DFT results

| Crystal | Symmetry | Theory | Computed energy band gap [eV] |
|---|---|---|---|
| Ag4TeSe5 | Pm | r2SCAN+rVV10 | 0.00 |